We ran DFT-r2SCAN on KCuZnTe₂ (I4̄m2, No. 119) and found that its magnetization M is 0.00 Bohr magnetons per atom.
When TlBi₁₂O₂₀ (I23, No. 197) is calculated with DFT-PBEsol, the magnetization M is 0.00 Bohr magnetons per atom.
When Pr4Ru3Rh12Hg9B8 (C2/m) is calculated with DFT-r2SCAN (remark: 4f moments left out), the magnetization M is 0.00 Bohr magnetons per atom.
We ran DFT-r2SCAN on LiLa2CoO6 (P21/c) (remark: the magnetic order is undecided) and found that its magnetization M is 0.20 Bohr magnetons per atom.
When ScZrMo₄ (F4̄3m, No. 216) is calculated with DFT-r2SCAN, the magnetization M is 0.00 Bohr magnetons per atom.
We ran DFT-r2SCAN on LuY₃Ti₄O₁₄ (R3̄m, No. 166) and found that its magnetization M is 0.00 Bohr magnetons per atom.
We ran r²SCAN+U+rVV10 on HgCo₃Si₄O₁₁Cl₂ (Cm, No. 8) (remark: the magnetic order is undecided) and found that its magnetization M is 0.43 Bohr magnetons per atom.
When BaZn₂(AsO₄)₂ (R3̄, No. 148) is calculated with DFT-r2SCAN, the magnetization M is 0.00 Bohr magnetons per atom.
We ran r²SCAN+rVV10 on TlAsO₃ (R3̄, No. 148) and found that its magnetization M is 0.00 Bohr magnetons per atom.
We ran DFT-r2SCAN on Al₂AsP (Pmc2₁, No. 26) and found that its magnetization M is 0.00 Bohr magnetons per atom.
We ran r²SCANh on AgScIn₇Al₇O₂₄ (P3m1, No. 156) and found that its magnetization M is 0.00 Bohr magnetons per atom.
When Hf₃TaFe₈ (P3m1, No. 156) is calculated with DFT-r2SCAN, the magnetization M is 1.27 Bohr magnetons per atom.
We ran r²SCAN+rVV10 on CsLa₃Eu₂ (P3̄m1, No. 164) and found that its magnetization M is 0.00 Bohr magnetons per atom.
We ran r²SCAN+rVV10 on NiIn₄ (Cmce, No. 64) and found that its magnetization M is 0.00 Bohr magnetons per atom.
When RbBi₃O₅ (Pc, No. 7) is calculated with DFT-PBEsol, the magnetization M is 0.00 Bohr magnetons per atom.
When K₃Ir₉In₃Sn₈ (P3m1, No. 156) is calculated with r²SCAN+rVV10, the magnetization M is 0.00 Bohr magnetons per atom.
When PbHfO₃ (R3̄c, No. 167) is calculated with DFT-r2SCAN, the magnetization M is 0.00 Bohr magnetons per atom.
When Li₂CaZrF₈ (I4̄, No. 82) is calculated with HSEsol, the magnetization M is 0.00 Bohr magnetons per atom.
When Nd₂PdO₄ (Cmce, No. 64) is calculated with DFT-r2SCAN (remark: 4f moments left out), the magnetization M is 0.00 Bohr magnetons per atom.
We ran DFT-r2SCAN on InGa₇O₁₁F₂ (C2/m, No. 12) and found that its magnetization M is 0.00 Bohr magnetons per atom.
We ran r²SCAN+U+rVV10 on Cu₂TiSi₄O₁₂ (C2/m, No. 12) and found that its magnetization M is 0.00 Bohr magnetons per atom.
When Ag₂₄BiO₄(PO₄)₇ (I23, No. 197) is calculated with HSEsol, the magnetization M is 0.00 Bohr magnetons per atom.
We ran DFT-PBEsol on Zr₂AlC MAX phase (P6₃/mmc, No. 194) and found that its magnetization M is 0.00 Bohr magnetons per atom.
When Li₂ZrN₂ (R3̄m, No. 166) is calculated with DFT-r2SCAN, the magnetization M is 0.00 Bohr magnetons per atom.